Simulation summary

crystal; case; functional; remark; ¹¹⁵In NQCC (C_Q) [MHz]
am-InGaZnO4; "In atom (bonded to 6 O; 2.74 Å from the defect) at interstitial H (charge -1; as a hydroxyl; nearest metals In at 2.6 Å, Zn at 2.6 Å, Ga at 2.7 Å, In at 2.7 Å and In at 2.7 Å)"; HSE06 on r2SCAN geometries; "such values missed their lab check, which had only other elements; a learned potential made the glass; metals trap two of the electrons, and in HSE06 such forms are almost never as stable as charge +1"; -200